PET-OMAD-S (machine-learned potential) gives the (101) facet of tetragonal Zn$_{2}$GeTe$_{4}$ (I-42m) (21.3 Å thick film) a surface energy of 0.3 J/m². PBEsol gives Zn on the Si site (10-fold site) in tetragonal W$_{3}$Si$_{4}$ (I4/mmm) (5% Zn-doped) a density of states within about 0.4 eV of the Fermi level of 0.258 states/eV per atom.